zinc blende gallium antimonide, H–vacancy complex (H_i–v_Ga), C3v-symmetric defect, net charge -2 by RPBE at r2SCAN's lattice -> defect bond length d_H-Sb from a single-k-point calculation in the 64-site supercell 1.735 angstrom